RbIrF<sub>6</sub> (R-3m)
functional: r2SCAN+rVV10
net magnetic moment μ: 0.25 Bohr magnetons per atom

TiAu<sub>5</sub> (Cmmm), 5 GPa
functional: HSEsol
net magnetic moment μ: 0.19 Bohr magnetons per atom